* the gas-phase dissociative ionization e⁻ + NbOF3 → NbF3 + O⁺ + 2 e⁻: r2SCAN-D4//ωB97X-D3(BJ) (remark: not checked against measurements; a ground state's spin is unsure) minimum energy thermochemically required for the reaction at 0 K 21.61 eV
* the gas-phase dissociative ionization e⁻ + IrOI → IrO⁺ + I + 2 e⁻: r2SCAN-D4//ωB97X-D3(BJ) (remark: not checked against measurements; a ground state's spin is unsure) minimum energy thermochemically required for the reaction at 0 K 12.24 eV
* the gas-phase dissociative electron attachment e⁻ + Al(OAc)3 → Al(OAc)2 + OAc⁻: ωB97M-V//ωB97X-D3(BJ) (remark: not checked against measurements) minimum energy thermochemically required for the reaction at 0 K 2.97 eV
* dissociative ionization of gaseous HfF(OH)2 into Hf(OH)2 + F⁺ + 2 e⁻ by electron impact: B2GP-PLYP-D3(BJ)//ωB97X-D3(BJ) (remark: not checked against measurements) minimum energy thermochemically required for the reaction at 0 K 24.03 eV
* gas-phase ion-pair formation e⁻ + SiF3(StBu) → SiF3⁻ + StBu⁺ (rearranged) + e⁻: ωB97M-V//ωB97X-D3(BJ) (remark: not checked against measurements) minimum energy thermochemically required for the reaction at 0 K 7.90 eV
* electron-impact ion-pair formation from gas-phase CF2ClCF2Cl giving CF2ClCFCl⁺ and F⁻, parent molecule: 1,2-dichlorotetrafluoroethane: r2SCAN-D4//ωB97X-D3(BJ) (remark: not checked against measurements) minimum energy thermochemically required for the reaction at 0 K 10.17 eV
* gas-phase dissociative ionization e⁻ + BuPO3H2 → CH3CHCH2CH2P(O)(OH)2⁺ (rearranged) + H + 2 e⁻, parent molecule: butylphosphonic acid: CCSD(T)//ωB97X-D3(BJ) (remark: not checked against measurements) minimum energy thermochemically required for the reaction at 0 K 9.82 eV
* gas-phase dissociative ionization e⁻ + BMe(OMe) → B(OMe)⁺ + CH3 + 2 e⁻: ωB97M-V//ωB97X-D3(BJ) (remark: not checked against measurements) minimum energy thermochemically required for the reaction at 0 K 11.34 eV
* fragmentation of an isolated Mg(OH)2 molecule into Mg(OH)⁻ and OH upon electron attachment: r2SCAN-D4//ωB97X-D3(BJ) (remark: not checked against measurements) minimum energy thermochemically required for the reaction at 0 K 3.46 eV
* gas-phase dissociative ionization e⁻ + MoCp2Cl2 → MoCpCl2 + Cp⁺ + 2 e⁻: r2SCAN-D4//ωB97X-D3(BJ) (remark: not checked against measurements) minimum energy thermochemically required for the reaction at 0 K 10.54 eV
* gas-phase dissociative ionization e⁻ + ZrCp2Cl2 → ZrCpCl2⁺ + Cp + 2 e⁻: ωB97M-V//ωB97X-D3(BJ) (remark: not checked against measurements) minimum energy thermochemically required for the reaction at 0 K 10.67 eV
* OsO2Cl⁺ + Cl + 2e⁻ channel in electron ionization of gaseous OsO2Cl2: r2SCAN-D4//ωB97X-D3(BJ) (remark: not checked against measurements) minimum energy thermochemically required for the reaction at 0 K 12.40 eV